Simulation summary

Rb3PaU3S8 (R-3m, #166) / r2SCAN+rVV10 / Pa–S nearest-neighbor distance: 2.76 Å / U–S nearest-neighbor distance: 2.82 Å / Rb–S nearest-neighbor distance: 3.32 Å
Rb3PaO4 (Cmmm, #65) / r2SCAN meta-GGA / Pa–O nearest-neighbor distance: 2.03 Å / Rb–O nearest-neighbor distance: 2.79 Å
Ta3Cr8Al (P3m1) / r2SCAN meta-GGA / closest Cr–Cr contact distance: 2.36 Å / Ta–Cr nearest-neighbor distance: 2.80 Å / Cr–Al nearest-neighbor distance: 2.83 Å
Ti2Fe3Al (P6_3/mmc, #194) / r2SCAN meta-GGA / closest Fe–Fe contact distance: 2.35 Å / Fe–Al nearest-neighbor distance: 2.46 Å / Ti–Fe nearest-neighbor distance: 2.84 Å
MoNi9Ge2 (P4/mmm, #123) / r2SCAN meta-GGA / Ni–Ge nearest-neighbor distance: 2.48 Å / Mo–Ni nearest-neighbor distance: 2.51 Å / closest Ni–Ni contact distance: 2.51 Å
Cs2KMnAs2 (Ibam) / r2SCAN+rVV10 / Mn–As nearest-neighbor distance: 2.55 Å / K–As nearest-neighbor distance: 3.27 Å / Cs–As nearest-neighbor distance: 3.60 Å
C24H36N10Ni (P-1, #2) / r2SCAN+rVV10 / N–H nearest-neighbor distance: 1.01 Å / C–H nearest-neighbor distance: 1.08 Å / C–N nearest-neighbor distance: 1.32 Å / Ni–N nearest-neighbor distance: 1.86 Å
Y2AgZn16 (R3m, #160) / r2SCAN meta-GGA / closest Zn–Zn contact distance: 2.52 Å / Ag–Zn nearest-neighbor distance: 2.66 Å / Y–Zn nearest-neighbor distance: 3.02 Å / Y–Ag nearest-neighbor distance: 3.13 Å
Sc3MgCu8 (P3m1, #156) / r2SCAN meta-GGA / closest Cu–Cu contact distance: 2.46 Å / Sc–Cu nearest-neighbor distance: 2.84 Å / Mg–Cu nearest-neighbor distance: 2.85 Å
AcNiZn (P-6m2, #187) / r2SCAN meta-GGA / Ni–Zn nearest-neighbor distance: 2.49 Å / Ac–Ni nearest-neighbor distance: 3.26 Å
BaY2Cl8 (C2/c) / r2SCAN+rVV10 / Y–Cl nearest-neighbor distance: 2.53 Å / Ba–Cl nearest-neighbor distance: 3.03 Å
V5MoCr6 (Cmmm) / r2SCAN meta-GGA / V–Cr nearest-neighbor distance: 2.53 Å / Mo–Cr nearest-neighbor distance: 2.57 Å
NiAu3 (I4/mmm, #139) / r2SCAN meta-GGA / Ni–Au nearest-neighbor distance: 2.80 Å / closest Au–Au contact distance: 2.81 Å
Cs5PdO2Se (P4/mmm, #123) / r2SCAN+rVV10 / Pd–O nearest-neighbor distance: 1.93 Å / Cs–O nearest-neighbor distance: 2.91 Å / Cs–Se nearest-neighbor distance: 3.85 Å
C6H16B10 (P-1) / r2SCAN+rVV10 / C–H nearest-neighbor distance: 1.08 Å / H–B nearest-neighbor distance: 1.18 Å / closest C–C contact distance: 1.34 Å
ZrTi4 (I4/m) / r2SCAN meta-GGA / closest Ti–Ti contact distance: 2.83 Å / Zr–Ti nearest-neighbor distance: 2.99 Å
As2P (P1, #1) / r2SCAN meta-GGA / As–P nearest-neighbor distance: 2.35 Å
Bi2CrO6 (P4_2/mnm, #136) / r2SCAN meta-GGA / Cr–O nearest-neighbor distance: 1.97 Å / Bi–O nearest-neighbor distance: 2.17 Å
AgAl (R-3m, #166) / r2SCAN meta-GGA / Ag–Al nearest-neighbor distance: 2.74 Å
Hf2Zr3Rh3 (Immm) / r2SCAN meta-GGA / Hf–Rh nearest-neighbor distance: 2.78 Å / Zr–Rh nearest-neighbor distance: 2.79 Å
C6H16BrN (P2_1, #4) / r2SCAN+rVV10 / H–N nearest-neighbor distance: 1.04 Å / C–H nearest-neighbor distance: 1.09 Å / H–Br nearest-neighbor distance: 2.26 Å
C8H6AgF6N4P (Fdd2, #43) / r2SCAN+rVV10 / C–H nearest-neighbor distance: 1.08 Å / C–N nearest-neighbor distance: 1.33 Å / closest C–C contact distance: 1.39 Å / P–F nearest-neighbor distance: 1.61 Å / Ag–N nearest-neighbor distance: 2.24 Å
BiUS4 (P2/m) / r2SCAN+rVV10 / U–S nearest-neighbor distance: 2.58 Å / Bi–S nearest-neighbor distance: 2.81 Å
CaMgAu2 (P4/mmm, #123) / r2SCAN meta-GGA / Mg–Au nearest-neighbor distance: 2.86 Å / Ca–Au nearest-neighbor distance: 3.13 Å